Q: What does rev-vdW-DF2 give for the elementary step Mo(C6H6)(CO)3* + * → Mo(CO)3* + C6H6* on Mo(110) (remark: this method missed its lab check; it probably has a faster way to split; only an estimate, as no saddle converged)?
A: The reaction barrier measured from the adsorbed reactant is 1.13 eV and the E_TS relative to the gas-phase reactant is -4.19 eV.

Q: What does optB88-vdW//rev-vdW-DF2 give for the Ni(CO)2* → Ni(CO)* + CO* step on the Ni-terminated (100) facet of δ-Ni2Si, indexed with b < a < c (remark: the same calculation in rev-vdW-DF2 missed its lab check)?
A: The reaction barrier measured from the adsorbed reactant is 0.08 eV.

Q: What does optB88-vdW//rev-vdW-DF2 give for scission of surface-bound Al(CH3)2Cl into surface-bound Al(CH3)Cl and CH3 on the Al/Rh termination of RhAl(110) (remark: the same calculation in rev-vdW-DF2 missed its lab check)?
A: The reaction barrier measured from the adsorbed reactant is 0.01 eV and the E_TS relative to the gas-phase reactant is -1.56 eV.

Task: estimate the rev-vdW-DF2 result for the splitting of surface-bound MoO(OH)Cl2 into surface-bound MoO2Cl2 and one hydrogen adatom on the (001) face of beta-Mo2N terminated by molybdenum and nitrogen (remark: this method missed its lab check).
Answer: reaction barrier measured from the adsorbed reactant 1.03 eV

Q: What does rev-vdW-DF2 give for the reaction Al(C2H5)2(acac)* → Al(C2H5)(acac)* + C2H5* on Al/Sc-terminated Al3Sc(111) (acac: acetylacetonate) (remark: this method missed its lab check)?
A: The reaction barrier measured from the adsorbed reactant is 1.09 eV and the E_TS relative to the gas-phase reactant is -0.39 eV.

Task: estimate the RPBE//rev-vdW-DF2 result for the H-elimination step cyclo[C(CC)CHCHC(CH2)CHCH]* → cyclo[C(CC)CHCHC(CH)CHCH]* + H* on an Ru(0001) slab.
Answer: reaction barrier measured from the adsorbed reactant 0.68 eV

Q: What does optB88-vdW//rev-vdW-DF2 give for the loss of one H atom from adsorbed CH2 to the Ir(211) surface, leaving CH* and H* (remark: the same calculation in rev-vdW-DF2 missed its lab check)?
A: The reaction barrier measured from the adsorbed reactant is 0.57 eV.

Task: estimate the rev-vdW-DF2 result for the reaction Ni(iPr-dad)2* → Ni(CH3CH(CH3)NCHCHNC(CH3)CH3)(iPr-dad)* + H* on Ni/Si-terminated NiSi(111) precovered with 13.0 Si per nm² (1.54 nm² cell, iPr-dad: 1,4-diisopropyl-1,4-diazabutadiene) (remark: this method missed its lab check on clean surfaces' barriers; the search may have missed a lower arrangement of the layer).
Answer: reaction barrier measured from the adsorbed reactant 0.58 eV and E_TS relative to the gas-phase reactant -0.63 eV